MgCdSeS in P3m1 / r2SCAN+rVV10 / ΔE$_f$: -1.1 eV/atom
IrK$_3$O$_5$ in P1, #1 / r2SCAN / ΔE$_f$: -1.3 eV/atom
Hg$_8$Cu$_{16}$BiSi$_7$Te$_{31}$I in Cm, #8 / r2SCAN / ΔE$_f$: -0.1 eV/atom
HfInAgS$_4$ in Imma, #74 / r2SCAN+rVV10 / ΔE$_f$: -1.1 eV/atom
ZrRu4Ga3 in R-3m / r2SCAN / ΔE$_f$: -0.5 eV/atom
ZrGd$_2$O$_5$ in Cmcm, #63 / r2SCAN / ΔE$_f$: -3.7 eV/atom
PdLi$_2$GeO$_4$ in Pnnm, #58 / r2SCAN / ΔE$_f$: -1.5 eV/atom
AgBaSF in P4/nmm, #129 / r2SCAN+rVV10 / ΔE$_f$: -2.3 eV/atom
ScTi8O6 in P2/c / r2SCAN / ΔE$_f$: -2.4 eV/atom
SnN$_2$ in Pa$\bar{3}$, #205 / r2SCAN / ΔE$_f$: 0.3 eV/atom
cadmium metastannate in Pnma, #62 / r2SCAN / ΔE$_f$: -1.6 eV/atom
TaTiLaO$_6$ in P312, #149 / r2SCAN / ΔE$_f$: -3.5 eV/atom
CsMgScSe2S in P21/m / r2SCAN+rVV10 / ΔE$_f$: -1.8 eV/atom
Nb$_5$Hf$_{11}$N$_{16}$ in P$\bar{6}$m2, #187 / r2SCAN / ΔE$_f$: -1.7 eV/atom
Y3Pt8Ga6 in P-6m2 / r2SCAN / ΔE$_f$: -0.9 eV/atom
Ga$_2$Ni$_2$Li$_2$Ge in R3m, #160 / r2SCAN / ΔE$_f$: -0.3 eV/atom